DFT results

r2SCAN+rVV10 gives bis(ethylcyclopentadienyl)ruthenium adsorbed on a full inhibitor layer of methoxytrimethylsilane (bound by SiMe3(OMe) → SiC4H11O* + ½ H2; 2.5 per nm²) on clean Ru(0001) (1.57 nm² cell) a nearest-neighbour distance from the molecule's C to inhibitor H of 2.66 angstrom, a height of the precursor Ru atom above the topmost heavy atom of the undisturbed layer of 2.7 angstrom and a Bader net charge of the adsorbate of 0.01 e. r2SCAN+rVV10 predicts that tricarbonyl(2,3-dimethylbutadiene)ruthenium adsorbed on a full inhibitor layer of aniline (bound by aniline → C6H6N* + ½ H2; 5.4 per nm²), less one molecule per cell, on bare Cu(111) (1.48 nm² cell) has a nearest-neighbour distance from the molecule's C to inhibitor H of 2.65 angstrom, a height of the precursor Ru atom above the topmost heavy atom of the undisturbed layer of 3.6 angstrom and a Bader net charge of the adsorbate of -0.02 e. r2SCAN+rVV10 gives (cyclopentadienyl)tris(dimethylamido)hafnium adsorbed on a full inhibitor layer of hexanethiol (bound by HexSH → C6H13S* + ½ H2; 6.1 per nm²) on clean W(110) (1.48 nm² cell) a nearest-neighbour distance from the molecule's C to inhibitor H of 2.68 angstrom, a height of the precursor Hf atom above the topmost heavy atom of the undisturbed layer of 4.5 angstrom and a Bader net charge of the adsorbate of 0.00 e. r2SCAN+rVV10 predicts that bis(cyclopentadienyl)ruthenium adsorbed on a full inhibitor layer of butanal (bound by butanal → C4H7O* + ½ H2; 5.6 per nm²), less one molecule per cell, on pristine TiN(100) (1.78 nm² cell) has a nearest-neighbour distance from the molecule's C to inhibitor H of 2.51 angstrom, a height of the precursor Ru atom above the topmost heavy atom of the undisturbed layer of 1.1 angstrom and a Bader net charge of the adsorbate of 0.02 e.